First-principles data

Q: What does rev-vdW-DF2 give for a 2D slab of Hf3SnS8 (space group P2/m) (1 ML)?
A: The computed smallest valence-to-conduction band gap at the same k-point is 1.487 eV.

Task: estimate the r²SCAN+rVV10 result for Ba2TiMoO6 (space group I4/mmm).
Answer: DOS near EF (about ±0.4 eV) 0.349 states/eV per atom

Task: estimate the r²SCAN-L result for In4Al2N5As (space group Cm).
Answer: DOS near EF (about ±0.4 eV) 0.070 states/eV per atom

Q: What does DFT-r2SCAN give for Ga4AlAs3Sb2 (space group R3m)?
A: The computed band gap is 0.00 eV.

Q: What does DFT-r2SCAN give for Sr3ScRhO6 (space group R-3c)?
A: The computed largest energy gap near the Fermi level is 2.757 eV and the computed occupied-unoccupied gap is 2.757 eV.

Task: estimate the PET-OMAD-S (machine-learned potential) result for HgZn2SeTe2 (space group Pm).
Answer: bulk modulus B0 49 GPa

Q: What does DFT-PBEsol give for Ni3AuZn2(110) surface (space group P4/mmm) (film 4.0 angstroms in thickness)?
A: The DOS near EF (about ±0.2 eV) is 0.648 states/eV per atom.

Q: What does DFT-PBEsol give for ZrHgS2(100) surface (space group C2/c) (film 6.2 angstroms in thickness)?
A: The CBM depth below vacuum is 4.57 eV.

Q: What does TASK give for Ga4AlSb5 (space group I-4)?
A: The harmonic mean of the directional hole effective masses is 0.120 m0.

Q: What does r²SCAN+D3(BJ) give for a 2D slab of ordered PtSe1.5Te0.5 (space group Pm) (1 ML) (remark: doubtful)?
A: The ionization potential (IP) is 5.18 eV.

Task: estimate the MACE-MPA-0 (machine-learned potential) result for a neutral N vacancy defect (next to 3 In and 1 Y) in YIn6GaN8 (space group P-42m) (vs. pure elements, 32 atoms/cell).
Answer: formation energy 1.27 eV

Q: What does DFT-HSE06 give for a neutral Bi vacancy defect in Ga2PBi (space group I-42d) (vs. pure elements, 32 atoms/cell) (remark: doubtful: it includes the strain energy of another functional's geometry)?
A: The formation energy is 2.70 eV.